Calculated properties

crystal; symmetry; system; theory; remark; work function φ [eV]
ScPd2Cu; I4/mmm; (100) surface, 6.0 Å film; HSE; -; 3.94
tetragonal Al₂Ir₂La; No. 129; (100) surface plane, 10.7 Å thick; GGA-PBEsol; -; 4.00
ReMoTiS₆; -; neutral molybdenum-on-sulfur antisite (Mo(S)) (next to 2 Mo and 1 Ti) in a sheet, 27-atom supercell; GGA-PBEsol; doubtful; 4.92
tetragonal RuTa₄; No. 87; (110) surface plane, 5.1 Å thick; HSE; -; 4.16
pilsenite (Bi₄Te₃); -; (11-20) surface plane, 11.2 Å thick; GGA-PBEsol; -; 4.27
monoclinic Pd₅Ge; No. 12; (110) surface plane, 13.3 Å thick; HISS; -; 5.04
tetragonal Al₂BaGe₂; No. 139; (100) surface plane, 4.3 Å thick; GGA-PBEsol; -; 3.81
hexagonal GaAgV₄C₂; No. 187; (11-20) surface plane, 5.8 Å thick; WC; -; 3.62
orthorhombic Pt₅Rh₆Ta; No. 65; (010) surface plane, 17.4 Å thick; GGA-PBEsol; -; 5.29
Mg2YAg; -; (110) film, about 7 Å thick, with In for the outermost Mg; HSE; doubtful; 3.82
Pt7Ga2Sn; I4/mmm; (100) surface, 6.1 Å film; mBEEF; -; 5.16
tetragonal GaTi₅Sb₂; No. 140; (101) surface plane, 11.5 Å thick; N12; -; 3.48
FeRhAl2; P4/mmm; (110) surface, 4.1 Å film; r²SCAN; -; 4.61
Pd5Sn; C2/m; (100) surface, 12.4 Å film; HSEsol; -; 4.75
Ta4AuSiC2; P-6m2; (11-20) surface, 7.9 Å film; SOGGA; -; 4.16
orthorhombic Sn₂InPd₈; No. 71; (001) surface plane, 12.1 Å thick; r²SCAN; -; 4.72
tetragonal RhFeBaAs₂; No. 119; (100) surface plane, 7.9 Å thick; r2SCAN+rVV10; -; 3.66
orthorhombic lithium ozonide; No. 44; (010) surface plane, 5.0 Å thick; GGA-PBEsol; doubtful; 6.22
orthorhombic Ag₂Mg₅Ca; No. 71; (010) surface plane, 8.7 Å thick; r2SCAN+D3(BJ)-ATM; -; 3.27
tetragonal PdMgSrSi₂; No. 119; (100) surface plane, 6.3 Å thick; HSE; -; 3.63
CuAg₄; -; (001) slab, thickness ≈ 11 Å, indexed as {103} in the underlying tetragonal cell, Zn substituted for the outermost Ag; HSE; -; 4.08
orthorhombic In₂Rh₃Mg; No. 65; (010) surface plane, 6.7 Å thick; GGA-PBEsol; -; 4.57
trigonal Ag₃CaSr₂; No. 164; (10-10) surface plane, 13.9 Å thick; HSE; -; 2.72
IrCo2Al4; R-3m; (0001) surface, 19.4 Å film; vdW-DF; -; 4.41